Computed values

When a freestanding (100) thin film (t = 0.77 nm) of Ir [Fm$\bar{3}$m] (4 atomic layers thick, top surface covered by an ordered oxygen overlayer at 6.7 atoms nm⁻², T = 300 K, current ∥ [011], from atomic-sphere projections) is calculated with r²SCAN, the ballistic conductance fraction on the O adatoms is 4.3 %, the layer-resolved ballistic conductance fraction (layer 1 from the top) is 26.4 %, the layer-resolved ballistic conductance fraction (layer 2 from the top) is 21.4 %, the layer-resolved ballistic conductance fraction (layer 3 from the top) is 20.8 % and the layer-resolved ballistic conductance fraction (layer 4 from the top) is 27.1 %.